Relaxed structures from a DFT study of Ni on Al's site in Ga3AlP4 (P-43m)

They can include metastable forms and reference structures, such as a clean host or a free molecule. Learned potentials proposed many of the starting structures, and made any amorphous part.

A periodic cell (Al5Ga18NiP24, charge -1, atomic moments summing to 1.6 μB), relaxed in r2SCAN with forces of up to 0.22 eV/Å left:
48
Lattice="-5.4595 -5.4595 5.4595 -5.4595 5.4595 5.4595 -5.4595 0 -10.9189" pbc="T T T"
Ga -8.202 -0.01 -8.173
P -6.826 1.378 -6.822
Ga -8.236 -2.776 -5.451
Al -5.466 0.006 -5.456
Ga -8.201 2.774 -5.492
P -9.654 -4.189 -4.197
P -6.845 -1.376 -4.108
P -9.557 1.394 -4.107
P -4.085 1.364 -4.078
Ga -10.901 -2.775 -2.78
Ga -10.944 2.779 -2.761
Ga -5.465 -2.717 -2.729
Ga -8.199 0.01 -2.743
Ga -2.692 0.025 -2.683
P -6.838 -4.095 -1.383
P -9.559 -1.374 -1.381
P -4.102 -1.352 -1.362
P -15.009 -1.277 -1.359
P -12.283 1.38 -1.384
P -6.828 1.369 -1.366
P -9.556 4.109 -1.369
Ga -8.191 -2.726 -0.001
Al -10.919 0.011 -0.018
Al -5.463 0.008 0.017
Ga -8.19 2.746 -0.001
P -1.361 -1.263 1.35
P -12.279 -1.35 1.361
P -6.823 -1.376 1.382
P -9.551 1.37 1.365
P -4.099 1.378 1.38
P -6.824 4.111 1.369
Ga -10.916 -2.717 2.727
Ga -13.691 0.024 2.683
Ga -8.182 0.01 2.742
Ga -5.479 -2.776 2.781
Ga -5.436 2.775 2.754
P -9.54 -1.371 4.107
P -4.109 -1.367 4.107
P -6.822 1.395 4.105
P -6.735 -4.187 4.201
Ga -8.15 -2.772 5.446
Ni -5.454 5.334 5.448
Al -10.916 0.01 5.456
Al -5.461 0.008 5.459
Ga -8.174 2.778 5.489
P -6.812 -1.369 6.81
P -9.552 1.381 6.822
Ga -8.175 -0.011 8.168

A periodic cell (Al5Ga18NiP24, charge +1), relaxed in r2SCAN with forces of up to 0.10 eV/Å left:
48
Lattice="-5.4595 -5.4595 5.4595 -5.4595 5.4595 5.4595 -5.4595 0 -10.9189" pbc="T T T"
P -6.843 1.384 -6.81
Ga -8.219 -2.777 -5.498
Ga -8.182 2.79 -5.452
Al -5.473 0.003 -5.44
P -9.669 -4.232 -4.239
P -6.863 -1.393 -4.116
P -9.553 1.412 -4.113
P -4.076 1.362 -4.065
Ga -10.945 -2.798 -2.787
Ga -10.894 2.815 -2.775
Ga -5.471 -2.733 -2.744
Ga -8.197 0.001 -2.744
Ga -2.72 -0.029 -2.698
P -6.846 -4.096 -1.394
P -9.559 -1.405 -1.408
P -4.135 -1.348 -1.364
P -12.266 1.405 -1.422
P -6.827 1.357 -1.362
P -9.552 4.121 -1.358
P -14.976 -1.188 -1.349
Ga -8.192 -2.737 -0.001
Al -10.907 0.011 -0.046
Al -5.478 0.007 0.046
Ga -8.188 2.726 -0.003
P -1.402 -1.176 1.349
P -6.824 -1.409 1.411
P -12.252 -1.345 1.361
P -9.55 1.358 1.359
P -4.121 1.404 1.417
P -6.824 4.124 1.356
Ga -10.91 -2.73 2.74
Ga -13.661 -0.026 2.696
Ga -8.184 0.002 2.742
Ga -5.432 -2.797 2.785
Ga -2.79 0.028 2.787
Ga -5.484 2.812 2.767
P -9.519 -1.391 4.113
P -4.121 -1.366 4.118
P -6.825 1.413 4.111
P -6.724 -4.229 4.242
Al -10.904 0.007 5.438
Ga -8.191 2.797 5.447
Ga -8.164 -2.776 5.494
Al -5.461 0.028 5.46
Ni -5.46 5.279 5.451
P -6.798 -1.368 6.799
P -9.531 1.384 6.814
Ga -8.127 0.018 8.128

A periodic cell (Al5Ga18NiP24, charge +1, atomic moments summing to 1.4 μB), relaxed in r2SCAN with forces of up to 0.14 eV/Å left:
48
Lattice="-5.4595 -5.4595 5.4595 -5.4595 5.4595 5.4595 -5.4595 0 -10.9189" pbc="T T T"
P -6.856 1.388 -6.805
Ga -8.208 -2.772 -5.49
Al -5.486 0 -5.448
Ga -8.209 2.793 -5.438
P -9.614 -4.214 -4.142
P -6.856 -1.398 -4.105
P -9.553 1.388 -4.102
P -4.099 1.361 -4.092
Ga -10.884 2.793 -2.759
Ga -10.939 -2.772 -2.747
Ga -8.189 -0.004 -2.739
Ga -2.742 -0.019 -2.745
Ga -5.456 2.723 -2.727
P -9.549 -1.393 -1.391
P -4.118 -1.348 -1.373
P -12.264 1.389 -1.402
P -6.828 1.357 -1.365
P -15.058 -1.228 -1.313
P -9.554 4.114 -1.349
Ga -8.191 -2.743 -0.001
Al -10.903 0.002 -0.025
Al -5.477 -0.001 0.025
Ga -8.189 2.72 -0.002
P -1.325 -1.223 1.318
P -6.823 4.113 1.349
P -6.831 -1.397 1.392
P -12.263 -1.347 1.369
P -9.549 1.359 1.365
P -4.119 1.387 1.397
Ga -5.441 -2.775 2.745
Ga -13.636 -0.018 2.74
Ga -8.191 -0.005 2.737
Ga -10.924 2.722 2.723
Ga -2.755 0.028 2.751
Ga -5.488 2.789 2.751
P -9.53 -1.393 4.103
P -4.109 -1.38 4.1
P -12.283 1.363 4.088
P -6.824 1.388 4.099
P -6.78 -4.214 4.15
Al -10.896 0.004 5.446
Ga -8.164 2.798 5.429
Ni -5.461 -5.456 5.458
Ga -8.176 -2.77 5.481
Al -5.462 0.015 5.46
P -6.815 -1.379 6.817
P -9.521 1.39 6.807
Ga -8.164 0.022 8.164

A periodic cell (Al5Ga18NiP24, charge +3), relaxed in r2SCAN:
48
Lattice="-5.4595 -5.4595 5.4595 -5.4595 5.4595 5.4595 -5.4595 0 -10.9189" pbc="T T T"
Ga -8.19 0.061 -8.184
P -6.837 1.39 -6.807
Ga -8.18 -2.724 -5.511
Al -5.47 -0.002 -5.438
Ga -8.206 2.758 -5.407
P -9.635 -4.197 -4.193
P -12.294 -1.359 -4.08
P -6.846 -1.388 -4.096
P -9.549 1.365 -4.096
Ga -10.856 2.762 -2.756
Ga -10.959 -2.737 -2.737
Ga -8.175 -0.015 -2.719
Ga -2.746 -0.042 -2.733
Ga -5.456 2.712 -2.722
P -6.837 -4.095 -1.389
P -9.54 -1.397 -1.386
P -4.12 -1.352 -1.36
P -12.273 1.393 -1.393
P -6.826 1.361 -1.363
P -9.558 4.114 -1.358
P -15.095 -1.24 -1.262
Ga -8.189 -2.752 -0.004
Al -10.903 0 -0.031
Al -5.478 0.003 0.03
Ga -8.19 2.714 -0.004
P -1.302 -1.253 1.276
P -9.542 -4.094 1.38
P -12.26 -1.354 1.358
P -6.836 -1.397 1.382
P -9.549 1.361 1.361
P -4.109 1.397 1.396
P -6.823 4.116 1.356
Ga -5.422 -2.734 2.729
Ga -13.632 -0.047 2.729
Ga -8.202 -0.018 2.714
Ga -10.922 2.713 2.718
Ga -5.526 2.764 2.751
P -9.533 -1.39 4.09
P -4.088 -1.364 4.08
P -6.833 1.364 4.095
P -6.743 -4.195 4.189
Al -10.908 -0.004 5.433
Ga -8.173 2.758 5.405
Ni -5.468 -5.446 5.467
Ga -8.194 -2.728 5.506
Al -5.461 0.008 5.459
P -9.548 1.388 6.81
Ga -8.188 0.064 8.179

A periodic cell (Al5Ga18NiP24, charge -3), relaxed in r2SCAN:
48
Lattice="-5.4595 -5.4595 5.4595 -5.4595 5.4595 5.4595 -5.4595 0 -10.9189" pbc="T T T"
P -6.821 1.365 -6.852
P -9.544 -1.371 -6.83
Al -5.458 0.024 -5.482
Ga -8.232 2.776 -5.547
Ga -8.245 -2.784 -5.416
P -9.653 -4.202 -4.208
P -12.16 4.204 -4.215
P -6.821 -1.346 -4.107
P -9.554 1.384 -4.112
Ga -10.863 -2.784 -2.802
Ga -10.991 2.77 -2.785
Ga -5.451 -2.689 -2.72
Ga -8.188 0.03 -2.747
Ga -2.658 0.07 -2.687
P -6.821 -4.076 -1.368
P -9.557 -1.344 -1.381
P -4.065 -1.345 -1.362
P -12.296 1.364 -1.374
P -6.807 1.387 -1.37
P -9.559 4.106 -1.385
Ga -8.183 -2.689 -0.008
Al -10.932 0.017 -0.015
Al -5.43 0.018 0.002
Ga -8.182 2.769 -0.008
P -12.294 -1.35 1.347
P -9.542 -4.078 1.353
P -6.804 -1.346 1.364
P -9.556 1.389 1.356
P -4.06 1.366 1.356
P -6.805 4.107 1.367
Ga -10.911 -2.693 2.706
Ga -2.665 -0.076 2.665
Ga -8.173 0.028 2.728
Ga -13.7 0.066 2.669
Ga -5.493 -2.785 2.783
Ga -5.369 2.773 2.765
P -9.54 -1.347 4.091
P -6.807 1.386 4.093
P -6.702 -4.202 4.19
Ga -8.11 -2.782 5.396
Al -5.452 -0.014 5.45
Al -10.906 0.023 5.463
Ga -8.131 2.775 5.528
P -6.813 -1.372 6.813
P -9.54 1.363 6.831
Ga -8.233 -0.073 8.233
P -9.657 -1.252 9.654
Ni -10.908 0.003 10.909

A periodic cell (Al5Ga18NiP24, charge -2, atomic moments summing to 0.8 μB), relaxed in r2SCAN with forces of up to 0.17 eV/Å left:
48
Lattice="-5.4595 -5.4595 5.4595 -5.4595 5.4595 5.4595 -5.4595 0 -10.9189" pbc="T T T"
P -9.566 -1.384 -6.806
P -6.846 1.375 -6.827
Al -10.919 0 -5.457
Al -5.479 0.017 -5.468
Ga -8.226 2.795 -5.509
Ga -8.24 -2.797 -5.422
P -9.619 -4.211 -4.144
P -6.841 -1.363 -4.102
P -9.565 1.402 -4.103
Ga -10.884 -2.789 -2.773
Ga -10.968 2.803 -2.769
Ga -5.462 -2.702 -2.717
Ga -13.653 -0.051 -2.718
Ga -8.201 0.026 -2.744
Ga -2.71 0.05 -2.715
P -9.559 -1.354 -1.376
P -4.089 -1.344 -1.364
P -12.281 1.377 -1.382
P -6.821 1.378 -1.364
P -9.555 4.114 -1.362
P -6.814 -4.078 -1.348
P -15.073 -1.24 -1.303
Ga -8.188 -2.698 0.003
Ni -16.364 0.006 0
Al -10.924 0.019 -0.009
Al -5.451 0.013 0.015
Ga -8.188 2.754 0.001
P -1.297 -1.226 1.296
P -9.563 -4.079 1.354
P -6.814 -1.361 1.388
P -12.286 -1.344 1.366
P -9.553 1.38 1.371
P -4.093 1.373 1.381
P -6.822 4.113 1.366
Ga -10.913 -2.701 2.723
Ga -13.664 0.05 2.718
Ga -8.174 0.024 2.75
Ga -2.72 -0.049 2.717
Ga -5.487 -2.798 2.784
Ga -5.404 2.797 2.763
P -9.537 -1.359 4.108
P -6.809 1.403 4.104
P -6.759 -4.219 4.161
Ga -8.137 -2.796 5.423
Al -10.898 0.02 5.475
Ga -8.144 2.799 5.509
P -6.808 -1.386 6.809
P -9.524 1.378 6.83

A periodic cell (Al5Ga18NiP24, charge +2, atomic moments summing to 0.7 μB), relaxed in r2SCAN with forces of up to 0.11 eV/Å left:
48
Lattice="-5.4595 -5.4595 5.4595 -5.4595 5.4595 5.4595 -5.4595 0 -10.9189" pbc="T T T"
Ga -8.209 0.044 -8.167
P -9.556 -1.357 -6.82
P -6.837 1.389 -6.811
Ga -8.191 -2.742 -5.506
Al -10.918 0.022 -5.457
Al -5.469 0.005 -5.441
Ga -8.181 2.773 -5.428
P -9.642 -4.195 -4.203
P -12.278 -1.357 -4.096
P -6.85 -1.386 -4.106
P -9.546 1.392 -4.105
Ga -10.951 -2.755 -2.756
Ga -10.866 2.791 -2.764
Ga -8.183 -0.003 -2.732
Ga -2.736 -0.031 -2.716
Ga -5.452 2.725 -2.718
P -6.838 -4.092 -1.388
P -9.546 -1.392 -1.392
P -4.127 -1.348 -1.362
P -12.268 1.403 -1.41
P -6.824 1.361 -1.36
P -9.55 4.123 -1.356
P -15.034 -1.227 -1.294
Ga -8.189 -2.742 -0.002
Al -10.902 0.015 -0.036
Al -5.475 0.009 0.038
Ga -8.185 2.724 -0.001
P -1.342 -1.218 1.303
P -9.539 -4.091 1.387
P -6.83 -1.398 1.397
P -12.249 -1.345 1.361
P -9.545 1.365 1.363
P -4.113 1.402 1.407
P -6.822 4.126 1.361
Ga -13.639 -0.033 2.716
Ga -8.191 -0.003 2.732
Ga -10.924 2.723 2.718
Ga -5.423 -2.754 2.758
Ga -5.503 2.787 2.758
P -9.53 -1.38 4.104
P -6.827 1.393 4.107
P -6.751 -4.188 4.215
Al -10.905 0.008 5.441
Ga -8.185 2.779 5.426
Ga -8.188 -2.738 5.502
Ni -5.459 5.42 5.455
P -9.537 1.39 6.82
Ga -8.162 0.037 8.163

A periodic cell (Al11Ga36NiP48, charge -1, atomic moments summing to 1.6 μB), relaxed in r2SCAN:
96
Lattice="5.4595 10.9189 5.4595 5.4595 5.4595 -10.9189 -5.4595 10.9189 -5.4595" pbc="T T T"
P 1.263 17.658 -15.1
P 1.36 15.016 -12.294
Ga 2.724 13.65 -10.928
Al -0.004 16.371 -10.926
Ga 2.729 19.107 -10.929
P 4.092 9.546 -9.556
P 1.362 12.28 -9.564
P -1.367 15.012 -9.553
P 4.093 15.011 -9.558
P 1.361 17.742 -9.561
P 4.096 20.468 -9.558
Ga 5.475 8.142 -8.229
Ga 2.733 10.912 -8.197
Ga -0.005 13.636 -8.188
Ga 5.466 13.65 -8.188
Ga 2.729 16.377 -8.192
Ga 5.47 19.105 -8.19
Ga 2.733 21.839 -8.192
Ga 5.427 24.608 -8.223
Ga 8.234 16.397 -8.141
P 4.092 6.821 -6.822
P 6.818 9.544 -6.841
P 1.365 9.553 -6.826
P -1.365 12.277 -6.824
P 4.099 12.279 -6.826
P 1.362 15.01 -6.83
P 6.829 15.013 -6.823
P 4.099 17.737 -6.829
P 1.364 20.47 -6.831
P 6.84 20.464 -6.827
P 4.1 23.206 -6.83
P 9.639 17.655 -6.718
Ga 2.729 8.179 -5.461
Al -0.006 10.911 -5.461
Al 5.467 10.91 -5.465
Ga 2.729 13.642 -5.463
Al -0.008 16.361 -5.455
Al 5.465 16.371 -5.457
Ga 2.732 19.1 -5.463
Ga 8.225 19.064 -5.479
Al 5.469 21.826 -5.478
Ga 2.725 24.556 -5.455
Ga -2.777 13.593 -5.441
Ga 8.218 13.688 -5.429
P 1.355 6.82 -4.094
P -1.375 9.555 -4.099
P 4.092 9.553 -4.098
P 1.36 12.283 -4.097
P 6.827 12.286 -4.101
P -1.387 14.997 -4.1
P 4.089 15.009 -4.095
P 9.558 15.107 -4.105
P 1.36 17.736 -4.101
P 6.822 17.739 -4.097
P 4.112 20.464 -4.115
Ga -2.774 10.941 -2.774
Ga 2.721 5.451 -2.724
Ga -0.01 8.191 -2.732
Ga 5.455 8.183 -2.73
Ga 2.729 10.917 -2.728
Ga -0.01 13.647 -2.728
Ga 5.457 13.641 -2.726
Ga -2.723 16.384 -2.722
Ga 2.727 16.377 -2.727
Ga 8.176 16.362 -2.719
Ga 0.033 19.134 -2.709
Ga 5.463 19.096 -2.735
Ga 2.746 21.815 -2.745
P 1.362 4.084 -1.364
P -1.365 6.819 -1.365
P 4.093 6.818 -1.359
P 1.363 9.552 -1.365
P -1.375 12.273 -1.374
P 4.094 12.277 -1.359
P 1.362 15.008 -1.362
P 4.101 17.732 -1.361
P -1.356 17.759 -1.357
P 1.38 20.524 -1.375
P 6.81 15.003 -1.349
Al -0.002 5.444 -0.001
Ga 2.733 8.192 0.009
Al 0.001 10.919 0.001
Al 5.462 10.91 0.008
Ga 2.73 13.645 0.011
Al 0 16.384 0.001
Al 5.449 16.357 0.013
Ga 2.714 19.129 -0.032
Ni 0.02 21.705 -0.016
P 1.361 6.82 1.36
P 4.098 9.553 1.374
P 1.375 12.272 1.374
P 6.823 12.276 1.368
P 4.096 14.997 1.387
P 1.355 17.76 1.355
Ga 2.72 16.381 2.72
Ga 5.439 13.593 2.779

A periodic cell (Al11Ga36NiP48, charge +1, atomic moments summing to 1.5 μB), relaxed in r2SCAN:
96
Lattice="5.4595 10.9189 5.4595 5.4595 5.4595 -10.9189 -5.4595 10.9189 -5.4595" pbc="T T T"
P 1.294 17.68 -15.082
Ga 0.009 13.681 -13.674
P 1.364 15.022 -12.289
Ga 2.756 8.183 -10.917
Al 0.002 10.933 -10.916
Ga 2.731 13.661 -10.919
Al 0.003 16.384 -10.921
Ga 2.729 19.11 -10.922
P 4.1 9.561 -9.556
P 1.362 12.295 -9.552
P -1.368 15.022 -9.551
P 4.096 15.025 -9.556
P 1.36 17.748 -9.556
P 4.097 20.474 -9.558
Ga 2.755 5.488 -8.218
Ga -0.005 8.206 -8.185
Ga 5.461 8.182 -8.211
Ga -2.757 10.945 -8.167
Ga 2.73 10.932 -8.189
Ga -0.001 13.664 -8.185
Ga 5.461 13.662 -8.19
Ga 2.729 16.388 -8.191
Ga 5.461 19.113 -8.186
Ga 2.736 21.848 -8.199
P 4.1 6.83 -6.827
P 6.828 9.548 -6.84
P 1.368 9.564 -6.828
P -1.368 12.287 -6.82
P 4.097 12.294 -6.827
P 1.363 15.029 -6.819
P 6.828 15.031 -6.828
P 4.091 17.751 -6.82
P 1.365 20.486 -6.831
P 6.836 20.467 -6.82
P 4.097 23.216 -6.836
Ga 2.737 2.747 -5.468
Al 0.006 5.474 -5.46
Ga -2.752 8.221 -5.456
Ga 2.735 8.207 -5.462
Ni -5.451 10.912 -5.452
Al -0.001 10.924 -5.457
Al 5.468 10.928 -5.475
Ga -2.75 13.641 -5.462
Ga 2.728 13.658 -5.459
Ga 8.209 13.679 -5.476
Al -0.015 16.386 -5.454
Al 5.458 16.388 -5.46
Ga 2.72 19.117 -5.46
P 9.617 15.073 -4.166
P 1.368 6.837 -4.099
P -1.37 9.563 -4.096
P 4.102 9.571 -4.097
P 1.365 12.29 -4.101
P 6.838 12.3 -4.106
P -1.381 15.007 -4.093
P 4.09 15.027 -4.096
P 1.355 17.756 -4.085
P 6.825 17.755 -4.101
P 4.073 20.482 -4.085
Ga 0.007 2.725 -2.708
Ga -2.725 5.471 -2.727
Ga 2.73 5.473 -2.731
Ga 0 8.202 -2.729
Ga 5.461 8.199 -2.733
Ga -2.749 10.936 -2.75
Ga 2.729 10.931 -2.732
Ga -0.003 13.65 -2.732
Ga 5.461 13.658 -2.742
Ga 2.722 16.388 -2.725
Ga -0.01 19.137 -2.715
P 1.364 4.101 -1.36
P -1.362 6.835 -1.363
P 4.093 6.835 -1.364
P 1.365 9.566 -1.365
P -1.37 12.288 -1.371
P 4.102 12.292 -1.371
P 1.362 15.015 -1.366
P 6.836 15.022 -1.387
P -1.364 17.746 -1.368
P 4.086 17.756 -1.364
P 1.291 20.532 -1.301
Al 0.003 5.474 0.002
Ga 2.729 8.203 0
Al 0.005 10.933 0.003
Al 5.46 10.928 -0.004
Ga 2.734 13.655 -0.001
Al 0 16.383 -0.001
P 1.365 6.839 1.364
P 4.093 9.57 1.366
P 1.377 12.296 1.373
P 6.82 12.294 1.363
P 4.102 15.007 1.374
P 1.366 17.745 1.363
Ga 2.725 5.468 2.724
Ga 2.756 10.943 2.754
P 4.176 12.212 4.175

A periodic cell (Al11Ga36NiP48, charge -3), relaxed in r2SCAN:
96
Lattice="5.4595 10.9189 5.4595 5.4595 5.4595 -10.9189 -5.4595 10.9189 -5.4595" pbc="T T T"
P 1.356 15.003 -12.312
Ga 2.714 13.643 -10.941
Al -0.008 16.35 -10.939
Ga 2.738 19.102 -10.927
P 4.103 9.515 -9.564
P 1.362 12.264 -9.563
P -1.374 14.992 -9.554
P 4.095 14.997 -9.56
P 1.36 17.724 -9.568
P 4.093 20.47 -9.553
Ga 5.529 8.114 -8.248
Ga 2.745 10.886 -8.211
Ga -0.021 13.607 -8.183
Ga 5.482 13.646 -8.178
Ga 2.732 16.364 -8.192
Ga 0.001 19.087 -8.187
Ga 5.471 19.098 -8.199
Ga 2.726 21.831 -8.177
Ga 5.388 24.604 -8.248
P 4.104 6.799 -6.85
P 1.367 9.533 -6.836
P 6.825 9.546 -6.829
P -1.387 12.258 -6.818
P 4.101 12.263 -6.829
P 1.361 14.989 -6.833
P 6.853 14.999 -6.82
P 4.111 17.72 -6.829
P 1.366 20.449 -6.818
P 6.83 20.459 -6.83
P 4.095 23.187 -6.814
Ga 2.738 8.148 -5.484
Al -0.018 10.89 -5.47
Al 5.47 10.898 -5.453
Ga 2.734 13.627 -5.46
Al 0.008 16.358 -5.451
Al 5.489 16.354 -5.458
Ga 8.252 19.032 -5.532
Ga 2.747 19.08 -5.453
Al 5.455 21.805 -5.47
Ga -2.786 13.574 -5.393
Ga 8.252 13.688 -5.388
Ga 2.705 24.522 -5.444
P -4.207 12.157 -4.21
P 9.661 15.108 -4.2
P 1.358 6.805 -4.101
P -1.39 9.544 -4.106
P 4.087 9.529 -4.101
P 1.353 12.265 -4.102
P 6.82 12.267 -4.094
P -1.367 15.005 -4.096
P 4.104 14.99 -4.096
P 1.368 17.727 -4.102
P 6.859 17.717 -4.109
P 4.107 20.449 -4.095
Ga -2.793 10.967 -2.795
Ga 8.243 16.288 -2.783
Ga 5.478 19.062 -2.757
Ga 2.711 5.427 -2.717
Ga -0.019 8.183 -2.747
Ga 2.729 10.905 -2.73
Ga -0.006 13.642 -2.724
Ga 5.468 13.621 -2.715
Ga -2.705 16.379 -2.706
Ga 2.744 16.372 -2.736
Ga 0.074 19.147 -2.67
Ga 2.679 21.747 -2.679
P 1.358 4.056 -1.36
P -1.366 6.805 -1.369
P 4.093 6.804 -1.361
P 1.361 9.537 -1.367
P -1.367 12.265 -1.37
P 4.093 12.261 -1.352
P 1.368 15.01 -1.37
P 6.827 14.991 -1.355
P 4.107 17.728 -1.367
P -1.352 17.756 -1.355
P 1.263 20.568 -1.262
Ga 2.674 19.145 -0.073
Al 0 5.425 -0.002
Ga 2.743 8.186 0.02
Al 0.001 10.919 -0.001
Al 5.464 10.895 0.026
Ga 2.722 13.639 0.008
Al 5.451 16.346 -0.007
Al 0.004 16.385 0.002
Ni 0.003 21.816 -0.001
P 1.367 6.804 1.364
P 4.103 9.54 1.39
P 1.369 12.261 1.366
P 6.814 12.257 1.395
P 4.091 15.001 1.367
P 1.357 17.759 1.355
Ga 2.709 16.373 2.708
Ga 2.798 10.966 2.794
Ga 5.391 13.574 2.788
P 4.212 12.155 4.207

A periodic cell (Al11Ga36NiP48, charge -2, atomic moments summing to 0.8 μB), relaxed in r2SCAN:
96
Lattice="5.4595 10.9189 5.4595 5.4595 5.4595 -10.9189 -5.4595 10.9189 -5.4595" pbc="T T T"
P 1.274 17.647 -15.052
Ga 2.694 16.417 -13.679
Ga 2.742 21.836 -13.632
P 4.093 12.271 -12.282
P 1.365 15.008 -12.293
P 4.097 17.736 -12.279
Al 5.458 10.893 -10.916
Ga 2.717 13.64 -10.924
Al -0.007 16.356 -10.927
Al 5.457 16.377 -10.92
Ga 2.735 19.109 -10.92
P 4.099 9.53 -9.557
P 1.357 12.264 -9.556
P 4.094 15.002 -9.554
P 1.36 17.732 -9.562
P 4.091 20.478 -9.554
P -1.375 14.996 -9.548
Ga 5.509 8.148 -8.217
Ga 2.74 10.893 -8.199
Ga -0.022 13.611 -8.18
Ga 5.472 13.644 -8.179
Ga 2.727 16.368 -8.188
Ga 0.002 19.094 -8.185
Ga 5.462 19.106 -8.198
Ga 2.727 21.842 -8.182
Ga 8.174 21.834 -8.201
Ga 5.423 24.615 -8.243
P 4.104 6.816 -6.831
P 1.366 9.537 -6.829
P 6.825 9.557 -6.818
P -1.39 12.255 -6.812
P 4.099 12.269 -6.824
P 1.358 14.988 -6.833
P 6.842 15.008 -6.828
P 4.104 17.729 -6.829
P 1.365 20.462 -6.821
P 6.818 20.468 -6.828
P 4.099 23.208 -6.829
P 9.595 17.651 -6.746
Ga 2.738 8.166 -5.466
Al -0.013 10.893 -5.461
Ni -5.417 10.953 -5.509
Ga 2.733 13.634 -5.458
Al -0.003 16.348 -5.459
Al 5.48 16.364 -5.461
Ga 2.734 19.085 -5.457
Ga 8.225 19.065 -5.51
Al 5.447 21.82 -5.47
Al 5.477 10.917 -5.45
Ga -2.788 13.577 -5.406
Ga 8.257 13.699 -5.425
Ga 2.714 24.536 -5.45
P 9.674 15.122 -4.205
P 1.36 6.811 -4.093
P -1.386 9.546 -4.098
P 4.096 9.547 -4.094
P 1.354 12.273 -4.099
P 6.84 12.294 -4.101
P -1.379 14.995 -4.095
P 4.103 15 -4.099
P 1.361 17.716 -4.113
P 6.843 17.733 -4.107
P 4.087 20.46 -4.09
Ga 8.252 16.333 -2.785
Ga 2.713 5.431 -2.714
Ga -0.015 8.186 -2.738
Ga 2.731 10.915 -2.728
Ga -0.004 13.646 -2.723
Ga 5.472 13.636 -2.725
Ga 2.739 16.374 -2.737
Ga 0.055 19.124 -2.703
Ga 5.467 19.076 -2.745
Ga 2.674 21.765 -2.681
P 1.352 4.06 -1.356
P 4.093 6.807 -1.361
P 1.364 9.545 -1.366
P 4.098 12.276 -1.359
P 1.366 15.018 -1.37
P 6.847 15.004 -1.374
P 4.109 17.722 -1.365
P -1.353 17.752 -1.369
P 1.284 20.495 -1.289
Ga 2.7 19.126 -0.052
Ga 2.74 8.187 0.014
Al 5.457 10.901 0.016
Ga 2.723 13.647 0.002
Al 5.467 16.349 -0.008
Al 0.002 16.389 0
P 1.365 6.813 1.364
P 4.099 9.545 1.382
P 1.359 12.276 1.355
P 6.811 12.263 1.386
P 4.095 14.999 1.369
P 1.364 17.754 1.357
Ga 2.763 10.959 2.759
Ga 5.403 13.583 2.778

A periodic cell (Al11Ga36NiP48, atomic moments summing to 2.2 μB), relaxed in r2SCAN:
96
Lattice="5.4595 10.9189 5.4595 5.4595 5.4595 -10.9189 -5.4595 10.9189 -5.4595" pbc="T T T"
Ga -0.006 13.676 -13.668
P 1.364 15.021 -12.289
Ga 2.76 8.167 -10.92
Al 0.004 10.921 -10.919
Ga 2.73 13.654 -10.922
Al 0.002 16.379 -10.919
Ga 2.733 19.111 -10.922
P 4.097 9.557 -9.554
P 1.364 12.29 -9.556
P -1.368 15.018 -9.554
P 4.094 15.021 -9.555
P 1.364 17.749 -9.558
P 4.094 20.478 -9.553
Ga 2.746 5.465 -8.206
Ga 0 8.192 -8.191
Ga 5.463 8.169 -8.213
Ga -2.747 10.926 -8.173
Ga 2.731 10.923 -8.19
Ga -0.003 13.652 -8.187
Ga 5.462 13.655 -8.19
Ga 2.729 16.384 -8.188
Ga 5.464 19.111 -8.188
Ga 2.729 21.844 -8.189
P 4.099 6.826 -6.824
P 6.826 9.548 -6.838
P 1.364 9.559 -6.828
P -1.364 12.285 -6.82
P 4.1 12.289 -6.825
P 1.364 15.02 -6.822
P 6.829 15.023 -6.826
P 4.097 17.747 -6.823
P 1.365 20.476 -6.826
P 6.838 20.464 -6.82
P 4.097 23.211 -6.829
Ga 2.729 2.733 -5.46
Al 0 5.462 -5.455
Ga -2.75 8.217 -5.465
Ga 2.732 8.194 -5.462
Al 0 10.92 -5.457
Al 5.466 10.918 -5.467
Ga -2.753 13.629 -5.456
Ga 2.73 13.65 -5.459
Ga 8.209 13.676 -5.457
Al -0.008 16.378 -5.453
Al 5.461 16.379 -5.459
Ga 2.728 19.108 -5.458
P -4.159 12.229 -4.161
P 1.364 6.831 -4.097
P -1.37 9.562 -4.095
P 4.097 9.561 -4.096
P 1.362 12.29 -4.096
P 6.832 12.294 -4.103
P -1.379 15.008 -4.093
P 4.094 15.017 -4.094
P 9.598 15.072 -4.141
P 6.825 17.747 -4.1
P 1.357 17.753 -4.088
P 4.085 20.479 -4.09
Ga -2.753 10.935 -2.752
Ga -0.001 2.709 -2.7
Ga -2.732 5.466 -2.732
Ga 2.729 5.464 -2.728
Ga -0.003 8.195 -2.729
Ga 5.459 8.19 -2.73
Ga 2.73 10.924 -2.73
Ga 5.46 13.648 -2.731
Ga -0.004 13.651 -2.727
Ga 2.729 16.385 -2.729
Ga 0.003 19.135 -2.709
P 1.365 4.098 -1.363
P -1.363 6.826 -1.364
P 4.094 6.829 -1.36
P 1.364 9.562 -1.366
P -1.369 12.284 -1.37
P 4.096 12.287 -1.362
P 1.365 15.018 -1.366
P 6.829 15.019 -1.374
P -1.36 17.751 -1.36
P 4.09 17.753 -1.362
P 1.317 20.534 -1.321
Al 0.001 5.461 0.002
Ga 2.728 8.196 0.003
Al 0.004 10.926 0.004
Al 5.46 10.919 0.002
Ga 2.73 13.651 0.004
Al 0.002 16.381 0.001
Ni 0.01 21.811 0.011
P 1.365 6.829 1.364
P 4.093 9.563 1.37
P 1.375 12.286 1.375
P 6.819 12.288 1.366
P 4.099 15.004 1.378
P 1.361 17.752 1.361
Ga 2.732 5.466 2.732
Ga 2.76 10.936 2.76
P 4.175 12.215 4.174
